DFT results

amorphous indium gallium zinc oxide with an atomic ratio of In:Ga:Zn = 2:2:1, O atom (bonded to 2 In, 1 Ga and 1 Zn; 3.49 Å from the defect) at interstitial H (charge +1; as a hydroxyl; nearest metals In at 2.3 Å, Ga at 2.6 Å, In at 2.6 Å, In at 2.7 Å and Ga at 2.9 Å) by DFT (r2SCAN) (remark: not checked against measurements; a learned potential made the glass; without the cell's charged background, about 0.2 eV higher per unit of positive charge; with the core hole its sign may differ) => initial-state ΔBE(O 1s) vs. the O mean in the defect-free film -0.41 eV, O 1s binding energy shift in the initial-state approximation, relative to the same atom without the defect -0.02 eV